Computed values

Crystal & Space group & Theory & Result \\
\hline
Sr$_{2}$Pt$_{3}$Ga$_{4}$Ge & P$\bar{4}$m2, tetragonal & r²SCAN & Drude plasma frequency 4.64 eV; rms electron group velocity at E$_{F}$ 5.95 ×10⁵ m/s; ρλ 14.3 ×10⁻¹⁶ Ω m²; smallest intraband plasma frequency 2.18 eV; largest intraband plasma frequency 5.47 eV; best-axis ρλ 10.3 ×10⁻¹⁶ Ω m² \\
Sc3Ni6Zn2 & Im-3m & r²SCAN & Drude plasma frequency 2.65 eV; rms electron group velocity at E$_{F}$ 2.99 ×10⁵ m/s; ρλ 21.6 ×10⁻¹⁶ Ω m² \\
V$_{3}$CAs & Cmcm, orthorhombic & r²SCAN & Drude plasma frequency 3.51 eV; rms electron group velocity at E$_{F}$ 2.98 ×10⁵ m/s; ρλ 12.6 ×10⁻¹⁶ Ω m²; smallest intraband plasma frequency 2.97 eV; largest intraband plasma frequency 3.84 eV; best-axis ρλ 10.9 ×10⁻¹⁶ Ω m² \\
V$_{2}$Rh$_{3}$Zn & P4/mmm, tetragonal & r²SCAN & Drude plasma frequency 4.72 eV; rms electron group velocity at E$_{F}$ 4.34 ×10⁵ m/s; ρλ 10.4 ×10⁻¹⁶ Ω m²; smallest intraband plasma frequency 3.54 eV; largest intraband plasma frequency 5.21 eV; best-axis ρλ 8.49 ×10⁻¹⁶ Ω m² \\
Sc2C & Cmcm & r²SCAN & Drude plasma frequency 1.93 eV; rms electron group velocity at E$_{F}$ 2.24 ×10⁵ m/s; ρλ 31.5 ×10⁻¹⁶ Ω m²; smallest intraband plasma frequency 1.33 eV; largest intraband plasma frequency 2.26 eV; best-axis ρλ 23.2 ×10⁻¹⁶ Ω m² \\
SrPd$_{2}$Ag & R$\bar{3}$m, rhombohedral & r²SCAN & Drude plasma frequency 3.35 eV; rms electron group velocity at E$_{F}$ 5.41 ×10⁵ m/s; ρλ 25.9 ×10⁻¹⁶ Ω m²; smallest intraband plasma frequency 3.33 eV; largest intraband plasma frequency 3.39 eV; best-axis ρλ 25.0 ×10⁻¹⁶ Ω m² \\
La$_{2}$PdZn$_{3}$Al$_{4}$ & P$\bar{4}$m2, tetragonal & r²SCAN & Drude plasma frequency 4.37 eV; rms electron group velocity at E$_{F}$ 6.01 ×10⁵ m/s; ρλ 16.6 ×10⁻¹⁶ Ω m²; smallest intraband plasma frequency 3.95 eV; largest intraband plasma frequency 4.56 eV; best-axis ρλ 15.4 ×10⁻¹⁶ Ω m² \\
La$_{2}$Ir$_{3}$CuAs$_{4}$ & P$\bar{4}$m2, tetragonal & r²SCAN & Drude plasma frequency 3.77 eV; rms electron group velocity at E$_{F}$ 4.71 ×10⁵ m/s; ρλ 17.4 ×10⁻¹⁶ Ω m²; smallest intraband plasma frequency 2.39 eV; largest intraband plasma frequency 4.30 eV; best-axis ρλ 13.4 ×10⁻¹⁶ Ω m² \\
YMgAl$_{4}$ & P$\bar{3}$m1, trigonal & r²SCAN & Drude plasma frequency 3.95 eV; rms electron group velocity at E$_{F}$ 5.30 ×10⁵ m/s; ρλ 18.2 ×10⁻¹⁶ Ω m²; smallest intraband plasma frequency 3.66 eV; largest intraband plasma frequency 4.09 eV; best-axis ρλ 16.9 ×10⁻¹⁶ Ω m² \\
Pd$_{3}$Ag & Pmm2, orthorhombic & r²SCAN & Drude plasma frequency 4.90 eV; rms electron group velocity at E$_{F}$ 3.38 ×10⁵ m/s; ρλ 8.47 ×10⁻¹⁶ Ω m²; smallest intraband plasma frequency 3.50 eV; largest intraband plasma frequency 6.07 eV; best-axis ρλ 5.58 ×10⁻¹⁶ Ω m² \\
Ta$_{4}$FeP & P4/mcc, tetragonal & r²SCAN & Drude plasma frequency 1.77 eV; rms electron group velocity at E$_{F}$ 2.16 ×10⁵ m/s; ρλ 38.8 ×10⁻¹⁶ Ω m²; smallest intraband plasma frequency 1.24 eV; largest intraband plasma frequency 2.52 eV; best-axis ρλ 22.5 ×10⁻¹⁶ Ω m² \\
Pd$_{3}$Cu$_{4}$Au$_{2}$ & C2/m, monoclinic & r²SCAN & Drude plasma frequency 5.81 eV; rms electron group velocity at E$_{F}$ 8.38 ×10⁵ m/s; ρλ 12.6 ×10⁻¹⁶ Ω m²; smallest intraband plasma frequency 5.02 eV; largest intraband plasma frequency 6.48 eV; best-axis ρλ 10.6 ×10⁻¹⁶ Ω m² \\